Within HSE06, F<sub>O</sub>–F<sub>O</sub> in rock-salt MgO (charge +1, spin 1/2, about D2h symmetry, nucleus: Mg with 4 O at 2.02 to 2.09 Å, with the most spin, mean of 2 alike) (remark: this charge is never the stable one; the isotropic part lacks core polarization) is found to have an A<sub>iso</sub>(²⁵Mg) of -77.7 MHz and an axial component b of the ²⁵Mg hyperfine tensor (A<sub>∥</sub> = A<sub>iso</sub> + 2b) of -2.26 MHz.
Within DD-PBE0 on HSE06 geometries, Mg on Hf's site next to Si on Hf's site in HfZrO4 (Pc) (polar orthorhombic phase, Hf and Zr in alternate (001) planes, charge -1, spin 1/2, about C1 symmetry, nucleus: Mg with 6 O at 2.02 to 2.42 Å, part of the defect, 5.24 Å from the atom with the most spin) (remark: this charge is never the stable one; the isotropic part lacks core polarization) is found to have an A<sub>iso</sub>(²⁵Mg) of 0.07 MHz and an axial component b of the ²⁵Mg hyperfine tensor (A<sub>∥</sub> = A<sub>iso</sub> + 2b) of -0.04 MHz.
Within r2SCAN on HSE06 geometries, Cl<sub>O</sub>–Mg<sub>Al</sub> in alpha-Al<sub>2</sub>O<sub>3</sub> (charge +1, spin 1/2, about C1 symmetry, nucleus: Mg with 4 O at 1.86 to 2.22 Å and 1 Cl at 2.32 Å, part of the defect, 2.62 Å from the atom with the most spin) (remark: this charge is never the stable one; the isotropic part lacks core polarization) is found to have an A<sub>iso</sub>(²⁵Mg) of 0.95 MHz and an axial component b of the ²⁵Mg hyperfine tensor (A<sub>∥</sub> = A<sub>iso</sub> + 2b) of -0.16 MHz.
Within r2SCAN on HSE06 geometries, Mg<sub>C</sub>–H<sub>i</sub> in cubic diamond (C) (charge +1, spin 1, about C3v symmetry, nucleus: Mg with 1 H at 1.58 Å and 10 C at 1.82 to 2.59 Å, part of the defect, 1.82 Å from the atom with the most spin) (remark: the isotropic part lacks core polarization) is found to have an A<sub>iso</sub>(²⁵Mg) of 11.0 MHz and an axial component b of the ²⁵Mg hyperfine tensor (A<sub>∥</sub> = A<sub>iso</sub> + 2b) of 2.98 MHz.
Mg<sub>Ga</sub>–Mg<sub>Ga</sub> in α-GaN (charge -1, spin 1/2, about Cs symmetry, nucleus: Mg with 4 N at 2.01 to 2.10 Å, part of the defect, 2.1 Å from the atom with the most spin) was studied in DD-PBE0 on HSE06 geometries (remark: the isotropic part lacks core polarization), where its A<sub>iso</sub>(²⁵Mg) equals 4.80 MHz and its axial component b of the ²⁵Mg hyperfine tensor (A<sub>∥</sub> = A<sub>iso</sub> + 2b) equals -1.34 MHz.
Within HSE06, Cu<sub>Zn</sub>–Mg<sub>Zn</sub> in zincite (ZnO) (charge +1, spin 1, about C1 symmetry, nucleus: Mg with 4 O at 1.95 to 1.97 Å, part of the defect, 3.29 Å from the atom with the most spin) (remark: the isotropic part lacks core polarization) is found to have an A<sub>iso</sub>(²⁵Mg) of 0.39 MHz and an axial component b of the ²⁵Mg hyperfine tensor (A<sub>∥</sub> = A<sub>iso</sub> + 2b) of -0.11 MHz.
Within PBEsol on HSE06 geometries, Mg<sub>In</sub>–Mo<sub>In</sub> in bixbyite In<sub>2</sub>O<sub>3</sub> (charge +1, spin 1/2, on the In site with 6 O at a mean 2.18 Å and the In site with 6 O at a mean 2.19 Å, about C1 symmetry, nucleus: Mg with 5 O at 2.04 to 2.18 Å, part of the defect, 3.45 Å from the atom with the most spin) (remark: the isotropic part lacks core polarization) is found to have an A<sub>iso</sub>(²⁵Mg) of -0.20 MHz and an axial component b of the ²⁵Mg hyperfine tensor (A<sub>∥</sub> = A<sub>iso</sub> + 2b) of -0.10 MHz.
Within PBEsol on HSE06 geometries, Mg<sub>Si</sub>–N<sub>C</sub> in 4H-SiC (No. 186) (4H polytype, charge +1, spin 1, on the hexagonal site of C and the quasi-cubic site of Si, about Cs symmetry, nucleus: Mg with 1 N at 2.04 Å and 3 C at 2.13 to 2.14 Å, part of the defect, 2.13 Å from the atom with the most spin) (remark: the isotropic part lacks core polarization) is found to have an A<sub>iso</sub>(²⁵Mg) of 2.93 MHz and an axial component b of the ²⁵Mg hyperfine tensor (A<sub>∥</sub> = A<sub>iso</sub> + 2b) of 1.21 MHz.